r2SCAN+rVV10 predicts that CsHgNbCl6 [P312] has a formation energy of -1.53 eV/atom.
r2SCAN+rVV10 gives C4H3N3O [Pna21] a formation energy of -0.15 eV/atom.
r2SCAN+rVV10 predicts that Cs2Br5Cl12 [C2/m] has a formation energy of -0.59 eV/atom.
DFT-r2SCAN gives Sr2Au4AlGe3 [P-4m2] a formation energy of -0.57 eV/atom.